DFT results

According to PBEsol on HSE06 geometries, interstitial Ni in monoclinic HfO2 (P21/c, no. 14) (charge -1, spin 1/2, about C1 symmetry, nucleus: O with 1 Ni at 1.99 Å and 3 Hf at 2.12 to 2.16 Å, 1.99 Å from the atom with the most spin) (remark: this charge is never the stable one) has an isotropic ¹⁷O hyperfine coupling a of -0.07 MHz, an axial ¹⁷O hyperfine coupling b (A∥ = a + 2b) of -0.69 MHz, a quadrupole coupling eQVzz/h of ¹⁷O of -2.02 MHz and a net spin on the atom (in its Voronoi cell) of 0.004 electrons. According to DD-PBE0 on HSE06 geometries, a substitutional Fe impurity at the Ti site in anatase TiO2 (I41/amd, no. 141) (charge +2, spin 2, about Cs symmetry, nucleus: O with 1 Fe at 1.78 Å and 2 Ti at 2.03 to 2.06 Å, 1.78 Å from the atom with the most spin) (remark: a lower, rearranged state exists) has an isotropic ¹⁷O hyperfine coupling a of -2.04 MHz, an axial ¹⁷O hyperfine coupling b (A∥ = a + 2b) of 5.54 MHz, a quadrupole coupling eQVzz/h of ¹⁷O of -6.50 MHz and a net spin on the atom (in its Voronoi cell) of 0.080 electrons.